Calculated properties

When Ti3NbFe4 intermetallic in #123 is calculated with DFT (r2SCAN), the wavelength of the dip in R(λ) is 460 nm and the dip reflectivity R_dip is 48 %. When BaLaMg6 intermetallic in #38 is calculated with DFT (r2SCAN), the wavelength of the dip in R(λ) is 410 nm and the dip reflectivity R_dip is 51 %. When HfZrNi4Ga2 intermetallic in #187 is calculated with DFT (r2SCAN), the wavelength of the dip in R(λ) is 610 nm and the dip reflectivity R_dip is 39 %. We ran r²SCAN+rVV10 on the calcium iridium telluride Ca6IrTe2 in #189 and found that its wavelength of the dip in R(λ) is 650 nm and its dip reflectivity R_dip is 36 %.